When one rhodium atom incorporated substitutionally on the silicon sublattice of tetragonal MoSi2 at 4.5 Å below the Mo/Si-terminated (110) surface is calculated with RPBE on rescaled rev-vdW-DF2 geometries (remark: the same calculation in rev-vdW-DF2 missed its lab check on pure metals), the formation energy of substitutional Rh on the Si site (referenced to the elemental solids) is 2.41 eV.
We ran rev-vdW-DF2 on Ge substituting for one Si atom at a depth of 5.0 Å in Si/Ti-terminated TiSi(210) (b < c < a setting) (remark: this method missed its lab check on pure metals) and found that its formation energy of substitutional Ge on the Si site (referenced to the elemental solids) is 0.37 eV.
We ran r2SCAN+rVV10 on rescaled rev-vdW-DF2 geometries on a single B_Al defect 5.7 Å beneath the Al-terminated NiAl(100) surface (remark: the same calculation in rev-vdW-DF2 missed its lab check on pure metals; the clean slab may be magnetic) and found that its substitutional impurity formation energy (μ_B set by gaseous BH3 minus 3/2 H2, μ_Al by bulk solid Al) is 1.28 eV.
We ran r2SCAN+rVV10 on rescaled rev-vdW-DF2 geometries on Sc in place of one Ru atom 3.0 Å below the Ru(10-10) surface (remark: the same calculation in rev-vdW-DF2 missed its lab check on pure metals) and found that its formation energy of substitutional Sc on the Ru site (referenced to the elemental solids) is -0.56 eV and its E_seg (vs. equivalent site 4.6 Å deep, negative when this site is preferred) is -0.24 eV.
When Zn in place of one Ta atom 3.7 Å below the N-terminated ε-TaN(10-11) surface is calculated with RPBE on rescaled rev-vdW-DF2 geometries (remark: the same calculation in rev-vdW-DF2 missed its lab check on pure metals), the formation energy of substitutional Zn on the Ta site (referenced to the elemental solids) is 3.67 eV.
We ran RPBE on rescaled rev-vdW-DF2 geometries on one Pt_Si substitutional defect at 5.1 Å depth under the C49-TiSi2(021) surface with Si termination (a<c<b cell choice) (remark: the same calculation in rev-vdW-DF2 missed its lab check on pure metals; the real surface would probably be partly covered by its own adatoms) and found that its formation energy of substitutional Pt on the Si site (referenced to the elemental solids) is -0.32 eV.